{"compound": "cesium dibromoiodide (CsIBr2)", "space_group": "#166", "method": "r2SCAN+rVV10", "valence-band hole effective mass within the ab plane [m0]": 6.5, "hole effective mass along [001] [m0]": 1.3}
{"compound": "α-MnCl2·4H2O", "method": "r2SCAN+U+rVV10", "occupation n_3p per Cl atom": 5.7, "chlorine 3p band centre (filled states only, valence band top at zero) [eV]": -1.91}
{"compound": "K3Na3Nb8O35P5", "space_group": "#155", "method": "DFT-r2SCAN", "unsigned quadrupole coupling constant (QCC) of Na [MHz]": 3.12, "highest-frequency Na NQR line [MHz]": 1.64}
{"compound": "GaBa12Si3S20", "space_group": "#6", "method": "DFT-HSE06", "calculated Eg [eV]": 0.88}